Calculated properties

## hcp Re bicrystal boundary of symmetric tilt type, GB plane (11-27), tilt axis [1-100]
PBEsol with spin–orbit coupling + Landauer transport results
remark: the same calculation in r2SCAN missed its lab check; may depend on the cell's size
resistance-area product: 1.41 fΩ m²
electron reflection coefficient R (mean): 59.0 %
specific Landauer conductance (per unit area): 0.4184 ×10¹⁵ S/m²

## monoclinic hafnium dioxide, Ca–S complex (Ca_Hf–S_O), energetically preferred configuration in each charge state
HSE06 hybrid DFT results
remark: not checked against measurements
relaxation volume at charge +2, Fermi level at the top of the valence band: 15.7 Å³
relaxation volume (charge state +2, electron reservoir at the CBM): 15.8 Å³
formation energy shift per percent of tensile biaxial (001) strain, q = +2, at E_F = E_V: -341 meV/%
slope of defect formation energy vs. tensile strain, uniaxial stress along [100], charge +2, Fermi level at the valence band edge: -114 meV/%

## amorphous InGaZnO_x (In/Ga/Zn molar ratio 1/4/1), Zn atom (bonded to 5 O; 3.81 Å from the defect) at an O vacancy holding two H (charge +2; as one H on metal and a hydroxyl; the missing O was bonded to 3 Ga and 1 Zn; nearest metals Ga at 1.8 Å, Ga at 2.0 Å, Ga at 2.4 Å, Zn at 2.7 Å and Ga at 3.5 Å)
LAK on r2SCAN geometries results
remark: such values missed their lab check; a learned potential made the glass; the sign means little, as η is near 1
QCC C_Q for Zn-67: -11.1 MHz

## AlF(ads) on Ni2Al3(10-11) with Al termination
rev-vdW-DF2 results
adsorption zero-point energy difference, adsorbed minus free state: 0.05 eV
Bader net charge Q_ads: -0.16 e
adsorption-induced work function change at a coverage of one adsorbate per 1.21 nm²: 0.84 eV
highest adsorbate normal-mode frequency (harmonic approximation): 775 1/cm

## α-Al2O3 (0001) (hydroxylated, bridging OH: 15.3 nm⁻²), Ru atom (in a molecule with no bond to the surface; bonded to 10 C) of intact adsorbed Ru(EtCp)2, at a coverage of 0.73/nm²
PBEsol ΔSCF on r2SCAN+rVV10 geometries results
remark: its lab check passed, but had no case like this; its calibration, in a metal, may not carry over; less sure for a transition metal in a compound
Ru 3d5/2 core ionization energy (relative to the vacuum level of the surface with no adsorbate, calibrated using one experimental peak): 284.62 eV

## amorphous In-Ga-O with In:Ga = 1:5, O atom (bonded to 3 Ga; 2.79 Å from the defect) at an O vacancy holding two H (charge +2; as one H on metal and a hydroxyl; the missing O was bonded to 3 Ga; nearest metals Ga at 1.8 Å, Ga at 2.1 Å, Ga at 2.1 Å, Ga at 3.1 Å and Ga at 3.6 Å)
r2SCAN meta-GGA results
remark: not checked against measurements; a learned potential made the glass; without the cell's charged background, about 0.2 eV higher per unit of positive charge; with the core hole its sign may differ
O 1s BE shift (initial state only) vs. mean O BE of the defect-free film: 0.20 eV
initial-state oxygen 1s core-electron binding energy minus that of the same atom without the defect: 0.12 eV

## Si52N56H16 supercell representing Si-rich amorphous SiN:H with 13 at% H, one N2 molecule
transition-state theory on PBE0-D3(BJ) on r2SCAN+rVV10 geometries results
remark: not checked against measurements; the glass is a bond-switching model; for the intact gas, which may also react with the glass; may be too low, as a cell with no path isn't counted; uncertain by an order of magnitude or more; a real film may be far more permeable; in some cells the gas reacts beyond the saddle, or the gas is partly an ion, which semilocal DFT favours
log10 of the permeation coefficient in mol/(m·s·Pa) (low-pressure limit, 25 °C, median of 3 cells): -89.4
log10 of the permeation coefficient in mol/(m·s·Pa) (low-pressure limit, 200 °C, median of 3 cells): -62.1
log10 of the permeation coefficient in mol/(m·s·Pa) (low-pressure limit, 400 °C, median of 3 cells): -48.2

## zinc-blende BP [F-43m], interstitial Cl, charge +1, no free-carrier scattering, 1e20 defects/cm³
r2SCAN + T-matrix and Boltzmann transport results
remark: this method missed its lab check on dopants that give free carriers
LTC at 300 K with the defect modelled as massless and altering only the interatomic force constants: 240 W/mK

## Ge(110) surface with each topmost Ge atom bonded to one H atom, etch step (*Ge)(*GeH)2Ge(NH2) + HCl(g) → (*Ge)(*GeH)GeCl(NH2) + *GeH2 (HCl breaking the Ge-Ge chain bond), simulation cell of 1.36 nm²
transition-state theory on r2SCAN+rVV10 results
remark: this method missed its lab check on barriers; a higher saddle may lie on the way
log10(r/s⁻¹) for barrier crossing per vacant site from the gas at 1 Torr and 25 °C: -19.8
log10(r/s⁻¹) for barrier crossing per vacant site from the gas at 1 Torr and 250 °C: -10.2
log10(r/s⁻¹) for barrier crossing per vacant site from the gas at 1 Torr and 600 °C: -4.9

## purple gold [Fm-3m, #225], vacancy-assisted Si migration, replacing aluminum, with an aluminum-site vacancy as its partner
PBEsol on r2SCAN geometries results
remark: not checked against measurements; activation energies built on it missed their lab check
migration barrier in all three dimensions: 1.18 eV
maximum saddle-point energy of the dopant-moving jumps, with the lowest dopant–vacancy pair as zero: 1.18 eV

## anatase TiO2 [I41/amd], Mn on Ti's site, charge -2, spin 5/2, about D2d symmetry, nucleus: Mn with 6 O at 2.05 to 2.19 Å, part of the defect and with the most spin
PBEsol on HSE06 geometries results
remark: transition-metal guests' couplings missed their lab check; the orbital term is left out, and may be large
⁵⁵Mn Fermi contact parameter: -127 MHz
axial hyperfine constant b(⁵⁵Mn) (A∥ = A_iso + 2b): 2.10 MHz

## α-AlF3(01-12) with one added AlF3 unit, ligand transfer F* + Al(NMe2)3 → NMe2* + AlF(NMe2)2, which hands NMe2 to the added Al atom (originally bonded to 5 F), 1.92 nm² cell
ωB97M-V//r2SCAN+rVV10 results
remark: not checked against measurements; the product has a lower form
ΔE (most strongly bound state found → separated products): 2.95 eV

## elemental silver [Fm-3m, #225], unsupported (111) film with a thickness of 0.71 nm, made, 3 atomic planes, ordered array of 6.9 F adatoms per nm² on the upper surface, at 300 K, current flow in the [10-1] direction
PBEsol on rescaled r2SCAN geometries results
remark: not checked against measurements
ballistic Landauer conductance per unit width at μ − E_F = -0.2 eV: 5.58 G₀/nm
ballistic Landauer conductance per unit width at μ − E_F = -0.1 eV: 5.58 G₀/nm
ballistic Landauer conductance per unit width at μ − E_F = +0.1 eV: 5.39 G₀/nm
ballistic Landauer conductance per unit width at μ − E_F = +0.2 eV: 5.60 G₀/nm

## first intermediate in the cleavage of the Ta–O bond of the Ta2O5 cluster model TaO(OH)2-OTaO(OH)2 by HF2⁻ in water, 6 further explicit waters, etchant at 1 mol/L, a path on which the metal first binds the new group; at this point: with the bond whole and a new group other than water on the metal
ωB97M-V/SMD//B3LYP-D4 results
Ta-O Wiberg bond order (bond to the leaving group): 0.85
net atomic charge of the tantalum centre from intrinsic atomic orbitals: 2.01 e
charge of the departing O atom in the intrinsic atomic orbital basis: -0.81 e
WBI of the newly formed Ta–F bond: 0.52

## amorphous In-Ga-O with In:Ga = 2:1, O atom (bonded to 2 In and 1 Ga; 3.58 Å from the defect) at an O vacancy (charge +2; the missing O was bonded to 3 In; nearest metals In at 2.3 Å, In at 2.6 Å, Ga at 2.9 Å, In at 3.3 Å and Ga at 3.4 Å)
LAK on r2SCAN geometries results
remark: such values missed their lab check; a learned potential made the glass
¹⁷O quadrupole coupling constant (C_Q): 4.66 MHz

## 4H-silicon carbide, Ti–vacancy complex (Ti_Si–V_Si), Si_h–Si_k site pair, M(q = -2) = 2 μ_B, M(q = -3) = 1 μ_B
r2SCAN meta-GGA results
remark: such barriers missed their lab check, and real ones can be far lower
electron capture barrier from Marcus theory (initial charge state -2): 0.00 eV

## NH2/H-terminated AlN(10-10) (one NH2 on each surface Al, one H on each surface N), band of the symmetric N-H stretch of NH2 bonded to Al and Hf (one mode per cell) at the reacting site before the step N-H* + N-Hf(NH2)3* → (N)2Hf(NH2)2* + NH3 (earlier: HfCl4 binds at N-H and loses Cl as HCl, then NH3 replaces the grafted group's Cl with NH2, releasing HCl (three times)), in-plane cell area of 0.9 nm²
rev-vdW-DF2 results
⟨d⟩ of the stretching bonds: 1.029 angstrom

## B at the Σ27 (115)[1-10] symmetric tilt grain boundary in fcc Cu, one solute atom per 1.00 nm²
DFT (PBEsol) results
remark: only its sign in r2SCAN was checked against measurements
Rice-Wang change in work of separation per solute atom, solute at its most stable site on either fracture surface (negative if embrittling): -0.02 eV

## zinc-blende AlAs [F-43m], vacancy of As, net spin 1 μB at charge 0 and 0 μB at charge -1
HISS results
remark: one charge is never the lowest (negative U); this method missed its lab check
(−/0) CTL above the VBM: 1.50 eV
(−/0) CTL below the CBM: 0.88 eV

## short-circuited Mo(110)/wurtzite Al0.67Sc0.33N(0001)/Mo(110) capacitor, 8 cation planes thick, ordered alloy with zigzag chains of the rarer cation, bcc Mo strained to fit the film, single domain, with Ga in place of all the outermost cations at its top interface, polarized away from the top interface
RPBE on r2SCAN+rVV10 geometries results
remark: the same calculation in HSE06 missed its lab check; an interface reacted
electron Schottky barrier height with polarization pointing away from the interface: 0.53 eV
electron Schottky barrier height with polarization pointing toward the interface: 1.33 eV
Φ_p (P pointing away from the interface): 2.57 eV
φ_Bp at the interface where P points from the film into the electrode: 1.78 eV

## h-BN-like ZnO with 8.33% Be substitution on the cation sublattice, layers constrained to be planar, in-plane lattice fixed to that of wurtzite (0001) at +3% biaxial strain, one Zn44Be4O48 special quasirandom structure
r2SCAN meta-GGA results
remark: not checked against measurements
lattice constant a: 3.284 angstrom
c-axis lattice parameter: 4.693 angstrom

## In-on-Hf substitutional defect near the amorphous HfO2/amorphous In2O3 heterointerface, site 5.4 Å deep on the a-HfO2 side of interface 1, coordinated by 7 O, E_F = E_VBM(a-In2O3), μ_In from tetragonal In and μ_Hf from hcp Hf
HSE06 hybrid DFT results
remark: one site in one model; includes a wider rearrangement of the stack; a hybrid's energy for a metal is a doubtful reference; not checked against measurements
formation energy (q = +1): 6.58 eV

## alpha-quartz GeO2 [P3121], N on O's site next to N on O's site, charge -1, spin 1/2, about C1 symmetry, nucleus: Ge with 1 N at 1.75 Å and 3 O at 1.77 to 1.79 Å, 4.39 Å from the atom with the most spin
r2SCAN on HSE06 geometries results
remark: this charge is never the stable one; the isotropic part lacks core polarization
⁷³Ge isotropic HF parameter a: -13.0 MHz
⁷³Ge dipolar hyperfine constant T (A∥ = a_iso + 2T): -0.91 MHz

## cubic yttrium(III) oxide [Ia-3, #206], Ca–vacancy complex (Ca_Y–V_O), 0 charge state, spin-1/2, at the Y site with 6 O neighbors at an average distance of 2.28 Å, near-C1 symmetry
DD-PBE0 on HSE06 geometries results
total calcium spin population: 0.14 electrons
total oxygen spin population: 0.26 electrons
total yttrium spin population: 0.60 electrons